Calculated properties

- TiTa₆C₇ (R3̄m), substitutional Mo impurity at the Ta site (site 3 of 3), 16.7% Mo doping: r²SCAN length of lattice vector a 3.134 angstrom, unit cell dimension c 53.70 angstrom, mean dopant–neighbour distance over the 6 closest atoms 2.209 angstrom, change in average atomic volume -0.983 %
- Mo₃TaS₆Te₂ (Cm): rVV10 DOS near EF (about ±0.4 eV) 0.317 states/eV per atom
- InRhGd₄ (F4̄3m): GGA-PBEsol formation energy -0.53 eV per atom
- Ga₆NP₅ (P3m1), neutral P vacancy (site 5 of 5), supercell of 48 atoms: PBEsol+D3(BJ) (remark: doubtful) total magnetic moment per cell 0.333 μ_B, max. atomic spin moment ms 0.072 μ_B
- MoHfV₂O₈(010) surface (Cmm2), 10.0 Å thick: r²SCAN total magnetic moment per atom 0.28 μB/atom
- Nb₂Ta₃Te₄ (Cm): DFT-LDA DOS near EF (about ±0.4 eV) 0.609 states/eV per atom
- Ta2Ru3 (I4/mmm): MACE-MPA-0 (machine-learned potential) volume per atom 15.8 Å³ per atom
- VMnCsCl₆ (P312), neutral interstitial H, 27-atom simulation cell, with respect to the elemental phases: PET-OMat-S (machine-learned potential) formation enthalpy 0.85 eV